Calculated properties

hafnium orthosilicate (HfSiO4) (I41/amd), La_Hf-Vac_O pair, charge 0, spin 1/2, about Cs symmetry, nucleus: Hf with 7 O at 2.04 to 2.25 Å, 3.16 Å from the atom with the most spin by r²SCAN on HSE06 geometries (remark: this charge is never the stable one) → Voronoi spin population of the atom 0.039 electrons
a-GaZnO (Ga:Zn = 1:2), Zn atom (with a share of the trapped electrons; neighbours O at 1.88 and 2.01 Å; nearest metal Ga at 2.34 Å; 1.53 Å from the defect) at an O vacancy (charge 0; the missing O was bonded to 2 Ga and 1 Zn; nearest metals Zn at 1.5 Å, Ga at 1.9 Å, Ga at 2.4 Å, Ga at 2.9 Å and Zn at 3.2 Å) by HSE06 on r²SCAN geometries (remark: such values missed their lab check; a learned potential made the glass; includes a lasting rearrangement of the glass) → ⁶⁷Zn NQCC (C_Q) 48.8 MHz, quadrupolar asymmetry parameter ηQ 0.36
a-In–Ga–Zn–O with cation ratio In:Ga:Zn = 2:3:1, O atom (bonded to 4 In; 3.73 Å from the defect) at an O vacancy (charge +2; the missing O was bonded to 2 In, 1 Ga and 1 Zn; nearest metals In at 2.3 Å, In at 2.6 Å, Zn at 2.7 Å, Ga at 2.7 Å and In at 3.4 Å) by HSE06 on r²SCAN geometries (remark: such values missed their lab check; a learned potential made the glass) → ¹⁷O quadrupolar coupling constant C_Q -1.66 MHz
Al(N(CH3)2)2Cl adsorbed on Al/Cu-terminated θ-CuAl2(101) by optB88-vdW//rev-vdW-DF2 (remark: the same calculation in rev-vdW-DF2 missed its lab check on binding energies) → free energy of adsorption with harmonic vibrational contributions at 200 °C and 10 Pa -0.98 eV, free energy of adsorption with harmonic vibrational contributions at 300 °C and 10 Pa -0.67 eV, free energy of adsorption with harmonic vibrational contributions at 400 °C and 10 Pa -0.35 eV
a bilayer of ZrSSe (Se-Zr-S from the bottom) on GaSe in AbbA CbA stacking, sites lettered from the bottom, anions in capitals, strained to a common lattice by HSE06 on r²SCAN+rVV10 geometries (remark: not checked against measurements) → VBM relative to the vacuum level above (at 0.18 of the way from Γ to K) -6.158 eV, layer 1 contribution to the VBM (layers counted from the bottom) 86 %, layer 2 contribution to the VBM (layers counted from the bottom) 14 %, CBM at M vs. vacuum (top surface) -4.963 eV, layer 1 character of the conduction-band minimum (bottom layer = 1) 1 %, layer 2 character of the conduction-band minimum (bottom layer = 1) 99 %
GaAl3P4 (P-43m), interstitial Ta, an ordered alloy, with the pure elements as reservoirs by DFT-HSE06 (remark: a lower state may be missing; a hybrid suits this metal reservoir poorly; not checked against measurements) → formation energy with the Fermi level at midgap 3.36 eV, q minimizing the formation energy E_f(q) at EF = Eg/2 above the VBM 1 e, defect formation energy ΔHD,q (q = +2, EF = EV) 1.14 eV, defect formation energy ΔHD,q (q = +1, EF = EV) 2.21 eV, defect formation energy ΔHD,q (q = 0, EF = EV) 4.01 eV, defect formation energy ΔHD,q (q = -1, EF = EV) 6.32 eV
bixbyite In2O3 (Ia-3), Si on In's site next to a vacancy of O, charge +3, C1 symmetry, local vibrational mode: the 4th highest of 4, mainly a stretch of O-Si by DFT-r2SCAN (remark: its lab check passed, but had no case like this) → ²⁸Si→³⁰Si isotope shift of the harmonic frequency for the defect's Si atom -6.7 cm-1, Δω_harm (¹⁶O → ¹⁸O at an O site 1.69 Å from the defect Si) -19.8 cm-1
a-GaZnO (Ga:Zn = 2:1), O atom (bonded to 2 Ga and 1 Zn; 2.66 Å from the defect) at an O vacancy with one H 3.6 Å away (charge -1; as H on metal; the missing O was bonded to 2 Ga and 1 Zn; the metals nearest to the vacant site are Ga at 1.5 Å, Ga at 1.6 Å, Zn at 2.1 Å, Ga at 3.2 Å and Ga at 3.2 Å) by LAK on r²SCAN geometries (remark: such values missed their lab check; a learned potential made the glass; metals trap two of the electrons; includes a lasting rearrangement of the glass) → ¹⁷O quadrupolar coupling constant C_Q 4.18 MHz
TiO2:Bi,H (rutile, 1 Bi_Ti + 1 H_i in 16 f.u.), energetically most favorable arrangement found, no external stress, P1 space group, axes of the rutile parent cell with a ≤ b, single-domain fixed-cell response at 0 K by r²SCAN+rVV10 with PBEsol's Born charges and ε∞ (remark: this method missed its lab check; the rutile cell can't hold a distortion that may lower it; a very soft mode makes the permittivity uncertain along one axis; functionals disagree on how polar it is; the cell is polar, so this may be a frozen ferroelectric's response; undoped rutile TiO2 comes out much too soft) → mean zero-frequency dielectric permittivity ε(0) 330, static dielectric constant ε0 in the a direction 247, zero-frequency dielectric constant for E ∥ b 364, static dielectric constant along c 378
Ni substituting for Mo at the coincidence interface of tetragonal MoSi2(110) with Ti-terminated TiN(111), one solute atom per 0.71 nm², matched at 4:9 surface cells, rotated by 0.1°, TiN strained by 0.9% and 0.6% by RPBE (remark: the same calculation in r2SCAN missed its lab check; an idealized interface, with no sites tried inside the TiN; the conductor would break within itself first) → solute-induced change in the work of separation per solute atom in the Rice-Wang model, solute on the TiN side after fracture (negative = embrittling) 1.50 eV
clean, 2×1-reconstructed (001) face of silicon, band of the umbrella of CH3 bonded to Ge (one mode per cell) at the reacting site after the step GeH3CH3(g) → GeH2CH3* + H* (at the two atoms of one dimer (bare Si and bare Si)), cell area 2.4 nm² by r²SCAN+rVV10 (remark: the product may have lower forms) → harmonic vibrational frequency 1246 cm-1, harmonic wavenumber after deuteration (H → D) 967 cm-1
a-InZnO (In:Zn = 5:1), O atom (bonded to 3 In; 3.87 Å from the defect) at an O vacancy holding two H (charge 0; as two H on metals; the missing O was bonded to 2 In and 1 Zn; nearest metals Zn at 1.9 Å, In at 2.2 Å, In at 2.4 Å, Zn at 3.2 Å and In at 3.4 Å) by LAK on r²SCAN geometries (remark: such values missed their lab check; a learned potential made the glass; the structure isn't a minimum in HSE06) → ¹⁷O quadrupolar coupling constant C_Q 2.73 MHz
amorphous Ga-Zn oxide (Ga:Zn = 5:1), O atom (bonded to 3 Ga at 1.84 to 1.97 Å), defect-free, quenched sample 7 by LAK on r²SCAN geometries (remark: such values missed their lab check; a learned potential made the glass) → ¹⁷O quadrupolar coupling constant C_Q 5.58 MHz
a-InGaZnO4, O atom (bonded to 2 In, 1 Ga and 1 Zn; 2.85 Å from the defect) at an O vacancy (charge +2; the missing O was bonded to 2 Ga and 1 Zn; nearest metals Zn at 2.1 Å, Ga at 2.4 Å, Zn at 2.9 Å, Ga at 2.9 Å and In at 3.1 Å) by DFT-r2SCAN (remark: not checked against measurements; a learned potential made the glass; without the cell's charged background, about 0.2 eV higher per unit of positive charge; with the core hole its sign may differ) → O 1s binding energy shift in the initial-state approximation, relative to the O mean in the pristine film 0.34 eV, change in the atom's initial-state O 1s binding energy on introducing the defect 0.23 eV
amorphous In-Ga-Zn oxide (In:Ga:Zn = 4:1:1), Zn atom (bonded to 4 O; 3.20 Å from the defect) at interstitial H (charge +1; as a hydroxyl; nearest metals Ga at 2.3 Å, Ga at 2.6 Å, In at 2.7 Å, Zn at 3.2 Å and In at 3.2 Å) by DFT-r2SCAN (remark: not checked against measurements; a learned potential made the glass; without the cell's charged background, about 0.2 eV higher per unit of positive charge; with the core hole its sign may differ) → Zn 1s binding energy shift in the initial-state approximation, relative to the Zn mean in the pristine film -0.33 eV, change in the atom's initial-state Zn 1s binding energy on introducing the defect -0.02 eV
pristine TiN(100), surface Ti atom (bonded to 5 N, and to O of the adsorbate; level with the adsorbate-free surface's top heavy atom; one of 3 alike) beside the adsorbed product of the step Ti(OiPr)4 → Ti(OiPr)3* + OiPr*, adsorption density 0.86 nm⁻² by RPBE ΔSCF on r²SCAN+rVV10 geometries (remark: its lab check passed, but had no case like this; not fully relaxed in its magnetic state; its calibration, in a metal, may not carry over; the product may have lower forms) → Ti 2p3/2 core-level binding energy (CLBE, Fermi-level reference, aligned to one measured peak) 454.96 eV
the reaction Co(acac)3* → Co(acac)2* + acac* on Al/Co-terminated CoAl(110), acac: acetylacetonate by r²SCAN+rVV10//rev-vdW-DF2 (remark: this method puts whole depositions too far uphill; the energy of spin polarization is rev-vdW-DF2's; the program warned about an electronic state; the slab's lower magnetic state isn't used) → reaction energy for separately adsorbed reactants and products -2.05 eV
a-GaZnO (Ga:Zn = 1:5), Zn atom (bonded to 4 O; 3.48 Å from the defect) at an O vacancy holding two H (charge 0; as two H on metals; the missing O was bonded to 1 Ga and 3 Zn; nearest metals Ga at 1.6 Å, Zn at 2.1 Å, Zn at 2.2 Å, Zn at 3.0 Å and Zn at 3.5 Å) by DFT-r2SCAN (remark: not checked against measurements; a learned potential made the glass; includes a lasting rearrangement of the glass; with the core hole its sign may differ) → Zn 1s binding energy shift in the initial-state approximation, relative to the Zn mean in the pristine film -0.37 eV, change in the atom's initial-state Zn 1s binding energy on introducing the defect -0.13 eV
an As dangling bond (backed by two Ga and one Al) with added H near the interface of Al2O3 on As-terminated GaAs(001), 1.0 Å into the GaAs from interface 2, the lower As-terminated (001) face of GaAs against Al2O3 by DFT-HSE06 (remark: one site in one model; a lower structure may be missing; not checked against measurements) → binding energy of H referenced to interstitial H (7.3 Å into GaAs), Fermi energy at the VBM of GaAs, positive = bound 0.04 eV, binding energy of H (positive for bound) referenced to the H interstitial 7.3 Å deep in GaAs, EF at midgap of GaAs 0.92 eV, binding energy of H (positive for bound) referenced to the H interstitial 7.3 Å deep in GaAs, EF at the conduction-band minimum of GaAs 1.02 eV
C on O's site with added H near the interface of amorphous Al2O3 on amorphous InGa3Zn2O8, 1.0 Å into the amorphous InGa3Zn2O8 from interface 1 by DFT-HSE06 (remark: one site in one model; a metastable level; the glass itself may hold the carrier; includes a wider rearrangement of the stack; this method missed its lab check) → (0/-1) charge transition level above the a-InGa3Zn2O8 VBM 2.07 eV
the transition state in the aqueous cleavage of the Ge-Ge bond of GeH2(GeH3)-GeH3 (a cluster model of germanium) by HF, 1 further explicit water, etchant at 1 mol/L, direct path with no adduct; at this point: Ge-F forms, Ge-Ge breaks and H transfer by B3LYP-D4/C-PCM → Ge–Ge distance to the leaving group 2.771 Å, magnitude of the imaginary vibrational frequency 814 cm-1, incipient Ge–F bond length 2.859 Å, angle between the incoming and leaving groups at the reaction center 66 deg
TS1 for Si–O cleavage by H3PO4 in the SiO2 cluster model Si(OH)3-OSiH3 in aqueous solution, 4 further explicit waters, etchant at 1 mol/L, associative path; at this point: Si-O forms and H transfer by B3LYP-D4/C-PCM → Si–O distance to the leaving group 1.668 Å, magnitude of the imaginary vibrational frequency 120 cm-1, incipient Si–O bond length 2.285 Å, angle between the incoming and leaving groups at the reaction center 179 deg
m-hafnium dioxide, Si_Hf-W_Hf pair, spin-polarized, total moment 1 μB at charge state +1 and 2 μB at charge state 0, not the lowest-energy structure but a metastable one at charge state +1 by HISS (remark: such values missed their lab check) → photon energy of vertical emission on electron capture at charge +1, if radiative 1.80 eV, vertical photoionization energy for electron emission from charge state 0 3.79 eV
polar orthorhombic (Pca21) HfO2 with Sr on 6.25% of the cation sites and W on 6.25% of the cation sites, stress-free, one quasi-random Hf28Sr2W2O64 cell by r²SCAN+rVV10 → average QTAIM atomic charge of Sr 1.59 e, average QTAIM atomic charge of Hf 2.73 e, average QTAIM atomic charge of W 3.13 e, average QTAIM atomic charge of O -1.34 e
AlAs (F-43m) with Sn on 6.25% of the Al sites (1.4×10²¹ cm⁻³), periodic array of neutral dopants, at the undoped r2SCAN lattice, no spin-orbit coupling by HSE06 on r²SCAN geometries (remark: not checked against measurements) → εF − εc for rigid undoped-host bands at matched electron concentration 0.499 eV, density of states at the Fermi energy for a rigid-band model of the pristine host with equal electron density 5e+21 per eV per cm³
Ge(111)–Cl (one Cl per surface Ge) after uptake of 14.4 O per nm², removal of one surface atom as GeCl2(g), 1.25 nm² surface cell by rev-vdW-DF2//r²SCAN+rVV10 (remark: not checked against measurements; a rebuilt layer, which a real surface needn't reach; an upper bound) → E_rem, lowest value among the sites found, any ligands sourced from the surface 1.41 eV
amorphous In-Ga-Zn oxide (In:Ga:Zn = 2:1:3), In atom (bonded to 6 O; 2.81 Å from the defect) at interstitial H (charge +1; as a hydroxyl; nearest metals Zn at 2.6 Å, Ga at 2.8 Å, In at 2.8 Å, In at 2.8 Å and Ga at 2.9 Å) by HSE06 on r²SCAN geometries (remark: such values missed their lab check, which had only other elements; a learned potential made the glass; includes a lasting rearrangement of the glass) → ¹¹⁵In NMR quadrupolar coupling parameter C_Q 175 MHz
As substituting for Si at the coincidence interface of tetragonal MoSi2(110) with N-terminated WC-type TaN(0001), one solute atom per 0.71 nm², matched at 4:9 surface cells, rotated by 0.1°, TaN strained by 2.8% and 2.5% by DFT-PBEsol (remark: the same calculation in r2SCAN missed its lab check; an idealized interface, with no sites tried inside the TaN; the fracture surfaces are metastable) → solute-induced change in the work of separation per solute atom in the Rice-Wang model, solute on the MoSi2 side after fracture (negative = embrittling) -1.17 eV
amorphous In-Zn oxide (In:Zn = 1:5), Zn atom (bonded to 4 O; 3.43 Å from the defect) at an O vacancy holding one H (charge -1; as H on metal; the missing O was bonded to 2 In and 2 Zn; nearest metals Zn at 1.8 Å, In at 2.3 Å, In at 2.4 Å, Zn at 2.7 Å and Zn at 3.6 Å) by HSE06 on r²SCAN geometries (remark: such values missed their lab check; a learned potential made the glass; it may ionize in a larger cell; metals trap two of the electrons, and in HSE06 such forms are almost never as stable as charge +1) → ⁶⁷Zn NQCC (C_Q) 14.4 MHz
the gas-phase dissociative ionization e⁻ + PtHMe(cod) → PtMe(cod) + H⁺ + 2 e⁻, cod: 1,5-cyclooctadiene by r²SCAN-D4//ωB97X-D3(BJ) (remark: not checked against measurements) → thermochemical threshold at 0 K 17.05 eV
solid Ti(C11H19N2)3(C2H2N3) (C11H19N2 has SMILES CC(C)(C)c1cc(C(C)(C)C)[n-]n1, C2H2N3 has SMILES c1nc[n-]n1), molecular crystal, space group P21/c, Z = 4 in the primitive cell by r²SCAN-D4//rev-vdW-DF2 (remark: the same calculation in rev-vdW-DF2 missed its lab check on differences between like compounds) → E_sub (no ZPE or thermal corrections) 158.0 kJ mol⁻¹, ΔH_sub(298 K) estimated as ΔE_static − 2RT 153.0 kJ mol⁻¹, DFT-D4 dispersion term in the electronic sublimation energy 114.5 kJ mol⁻¹
HfZrO4 (Pc), Sc on Hf's site next to Ta on Hf's site, polar orthorhombic phase, Hf and Zr in alternate (001) planes, charge +1, spin 1/2, about C1 symmetry, nucleus: Ta with 7 O at 1.92 to 2.24 Å, part of the defect, 4.35 Å from the atom with the most spin by DFT-HSE06 (remark: transition-metal guests' couplings missed their lab check; the PAW potential made test molecules' isotropic parts too large; the isotropic part lacks core polarization; in a test radical the isotropic part was over 25% off the all-electron value) → principal ¹⁸¹Ta HFCC (lowest in magnitude) 0.48 MHz, ¹⁸¹Ta hyperfine matrix eigenvalue with the middle absolute value 0.66 MHz, ¹⁸¹Ta hyperfine tensor principal value of largest magnitude 2.65 MHz